α-Al2O3 (space group R-3c), F on O's site next to Zr on Al's site, charge -1, spin 1/2, about C1 symmetry by PBEsol on HSE06 geometries -> total spin population on the Al atoms 0.17 electrons, total spin population on the F atoms 0.07 electrons, total spin population on the O atoms 0.22 electrons, total spin population on the Zr atoms 0.54 electrons
AlN (aluminum nitride), Mg-vacancy pair (MgAl–VN), spin-1/2 center with charge -1, near-Cs symmetry by PBEsol on HSE06 geometries -> total spin population on the Al atoms 0.66 electrons, total spin population on the Mg atoms 0.06 electrons, total spin population on the N atoms 0.29 electrons
rutile titanium dioxide (space group P4₂/mnm), Al-F pair (AlTi–FO), +1 charge state, S = 1/2, symmetry close to C1 by r2SCAN on HSE06 geometries -> total spin population on the Al atoms -0.01 electrons, total spin population on the F atoms 0.00 electrons, total spin population on the O atoms 1.07 electrons, total spin population on the Ti atoms -0.06 electrons
monoclinic hafnium oxide, Al-W pair (AlHf–WHf), 0 charge state, S = 1/2, symmetry close to C1 by DD-PBE0 on HSE06 geometries -> total spin population on the Al atoms 0.00 electrons, total spin population on the Hf atoms 0.04 electrons, total spin population on the O atoms 0.22 electrons, total spin population on the W atoms 0.74 electrons
ordered Hf₀.₅Zr₀.₅O₂ (space group Pc), Al-N pair (AlZr–NO), spin-1/2 center of approximate C1 symmetry in the +3 charge state, on the O site bonded to 1 Hf and 2 Zr (mean bond length 2.11 Å), polar o-phase, Hf and Zr ordered on alternate (001) planes by r2SCAN on HSE06 geometries -> total spin population on the Al atoms 0.01 electrons, total spin population on the Hf atoms 0.02 electrons, total spin population on the N atoms 0.56 electrons, total spin population on the O atoms 0.40 electrons, total spin population on the Zr atoms 0.00 electrons
m-zirconia, Al-Hf pair (AlZr–HfZr), 0 charge state, S = 1/2, symmetry close to C1 by r2SCAN on HSE06 geometries (remark: a lower, rearranged state exists) -> total spin population on the Al atoms -0.01 electrons, total spin population on the Hf atoms 0.00 electrons, total spin population on the O atoms 1.04 electrons, total spin population on the Zr atoms -0.03 electrons
4H-SiC (space group P63mc), Al on Si's site next to Mg on Si's site, 4H polytype, charge 0, spin 3/2, on the hexagonal site of Si and the quasi-cubic site of Si, about Cs symmetry by HSE06 -> total spin population on the Al atoms 0.01 electrons, total spin population on the C atoms 2.75 electrons, total spin population on the Mg atoms 0.16 electrons, total spin population on the Si atoms 0.08 electrons